DFT results

[r²SCAN+rVV10] amorphous SiO2 surface at a coverage of 4.1 Si-CH3 groups per nm², C atom (in a molecule with no bond to the surface; bonded to 2 C and 2 Co) of intact adsorbed dicobalt hexacarbonyl tert-butylacetylene, at a coverage of 0.69/nm² (remark: one small patch, and a learned potential made the glass): shortest C–C bond length = 1.34 Å, longest C–C bond length = 1.50 Å, bond length d(C-Co) = 1.97 Å, vertical distance above the highest heavy atom of the adsorbate-free surface = 2.2 Å
[r²SCAN+rVV10] (0001) face of ruthenium with 25% of its hcp hollows filled by oxygen in a 2×2 superstructure, C atom (in C14H17Ru; bonded to 3 C and Ru; one of 2 alike) of the adsorbed product of the step Ru(EtCp)2 → C14H17Ru* + H* (Ru(EtCp)2 dissociates at a C-H bond of an ethyl's CH3), at a coverage of 0.99/nm² (remark: the product may have lower forms): shortest C–C bond length = 1.43 Å, longest C–C bond length = 1.50 Å, bond length d(C-Ru) = 2.22 Å, vertical distance above the highest heavy atom of the adsorbate-free surface = 3.7 Å
[r²SCAN+rVV10] adsorbate-free W(110), C atom (bonded to 2 C, and to 3 W of the surface; one of 2 alike) of intact adsorbed 3-hexyne, at a coverage of 0.88/nm²: shortest C–C bond length = 1.42 Å, longest C–C bond length = 1.52 Å, minimum adsorbate–substrate bond length d(C–W) = 2.14 Å, longest C–W(surf) bond length = 2.32 Å, vertical distance above the highest heavy atom of the adsorbate-free surface = 1.5 Å
[r²SCAN+rVV10] O-covered Ir(111) (0.25 ML, fcc sites, 2×2), C atom (in C14H17Ru; bonded to 3 C and Ru; one of 2 alike) of the adsorbed product of the step Ru(EtCp)2 → C14H17Ru* + H* (Ru(EtCp)2 dissociates at a C-H bond of an ethyl's CH3), at a coverage of 0.98/nm² (remark: the product may have lower forms): shortest C–C bond length = 1.43 Å, longest C–C bond length = 1.50 Å, bond length d(C-Ru) = 2.22 Å, vertical distance above the highest heavy atom of the adsorbate-free surface = 3.0 Å
[r²SCAN+rVV10] adsorbate-free Pt(111), C atom (in C9H9O3Ru; bonded to 3 C and Ru; one of 2 alike) of the adsorbed product of the step Ru(dmbd)(CO)3 → C9H9O3Ru* + H* (Ru(dmbd)(CO)3 dissociates at a C-H bond of one of the diene's methyls; dmbd = 2,3-dimethylbutadiene), at a coverage of 0.94/nm² (remark: the program warned about the relaxation's electronic state; the product may have lower forms): shortest C–C bond length = 1.43 Å, longest C–C bond length = 1.49 Å, bond length d(C-Ru) = 2.34 Å, vertical distance above the highest heavy atom of the adsorbate-free surface = 3.4 Å
[r²SCAN+rVV10] adsorbate-free Mo(110), C atom (in C5H4; bonded to 2 C, and to 2 Mo of the surface) of the adsorbed product of the step C5H5* → C5H4* + H* (earlier: Cp is adsorbed alone), at a coverage of 0.89/nm² (remark: the product may have lower forms): shortest C–C bond length = 1.44 Å, longest C–C bond length = 1.45 Å, minimum adsorbate–substrate bond length d(C–Mo) = 2.17 Å, longest C–Mo(surf) bond length = 2.33 Å, vertical distance above the highest heavy atom of the adsorbate-free surface = 1.8 Å
[r²SCAN+rVV10] pristine (001) facet of C54-type TiSi2, C atom (bonded to 2 C and O, and to Si of the surface) of intact adsorbed acetylacetone (enol), at a coverage of 0.64/nm² (remark: the thin slab distorts; the surface is metastable, as it has a lower form): shortest C–C bond length = 1.49 Å, longest C–C bond length = 1.52 Å, bond length d(C-O) = 1.54 Å, interatomic distance of the C-Si bond (adsorbate to substrate) = 2.00 Å, vertical distance above the highest heavy atom of the adsorbate-free surface = 2.1 Å
[r²SCAN+rVV10] clean (010)-oriented NiSi surface (Pnma convention, b shorter than a and c), C atom (in C4F5; bonded to 2 C, and to Ni of the surface) of reacted hexafluorobutadiene (split into C4F5 (on Ni and Si) and F (on Si)), at a coverage of 0.89/nm² (remark: the thin slab distorts; the surface is metastable, as it has a lower form; other products may be lower): shortest C–C bond length = 1.34 Å, longest C–C bond length = 1.50 Å, interatomic distance of the C-Ni bond (adsorbate to substrate) = 1.97 Å, vertical distance above the highest heavy atom of the adsorbate-free surface = 1.6 Å
[r²SCAN+rVV10] pristine β-Si3N4(0001), C atom (bonded to 2 C and N) of intact adsorbed aniline, at a coverage of 0.67/nm² (remark: the surface is metastable, as it has a lower form): shortest C–C bond length = 1.34 Å, longest C–C bond length = 1.46 Å, bond length d(C-N) = 1.46 Å, vertical distance above the highest heavy atom of the adsorbate-free surface = 1.5 Å
[r²SCAN+rVV10] hydroxylated m-HfO2(-111) with terminal and bridging OH coverages of 2.3 and 2.3 nm⁻², C atom (in C13H17Hf; bonded to 3 C and Hf; one of 2 alike) of the adsorbed product of the step O-H* + Hf(MeCp)2Me(OMe) → O-Hf(MeCp)2Me* + MeOH, at a coverage of 0.76/nm² (remark: the product may have lower forms): shortest C–C bond length = 1.41 Å, longest C–C bond length = 1.49 Å, bond length d(C-Hf) = 2.61 Å, vertical distance above the highest heavy atom of the adsorbate-free surface = 2.1 Å
[r²SCAN+rVV10] gaseous 3-hexyne, C atom (bonded to 2 C; one of 2 alike), single molecule in vacuum: shortest C–C bond length = 1.21 Å, longest C–C bond length = 1.45 Å
[r²SCAN+rVV10] gaseous 2-butyne, C atom (bonded to 2 C; one of 2 alike), isolated molecule: shortest C–C bond length = 1.20 Å, longest C–C bond length = 1.45 Å
[r²SCAN+rVV10] Si(100)-(2×1), with one OH and one H on each dimer, and every OH on the same side of the row, C atom (in C6H10; bonded to 2 C, and to Si of the surface; one of 2 alike) of reacted 3-hexyne (inserted into a surface Si-Si bond), coverage 0.85 per nm² (remark: other products may be lower): shortest C–C bond length = 1.35 Å, longest C–C bond length = 1.52 Å, interatomic distance of the C-Si bond (adsorbate to substrate) = 1.90 Å, vertical distance above the highest heavy atom of the adsorbate-free surface = 0.1 Å
[r²SCAN+rVV10] diamond(111), with one H on each top C atom, surface C atom (bonded to 4 C; 0.5 Å below the surface's top heavy atom; one of 16 alike): shortest C–C bond length = 1.53 Å, longest C–C bond length = 1.55 Å
[r²SCAN+rVV10] clean RuAl(110), C atom (bonded to 2 C and O, and to Ru of the surface; one of 2 alike) of intact adsorbed acetylacetone (enol), at a coverage of 1.00/nm²: shortest C–C bond length = 1.43 Å, longest C–C bond length = 1.50 Å, bond length d(C-O) = 1.45 Å, interatomic distance of the C-Ru bond (adsorbate to substrate) = 2.16 Å, vertical distance above the highest heavy atom of the adsorbate-free surface = 2.0 Å
[r²SCAN+rVV10] gaseous (tert-butyl)tris(dimethylamido)tin (Sn(tBu)(NMe2)3), C atom (bonded to 3 C and Sn), single molecule in vacuum: shortest C–C bond length = 1.52 Å, longest C–C bond length = 1.53 Å, bond length d(C-Sn) = 2.19 Å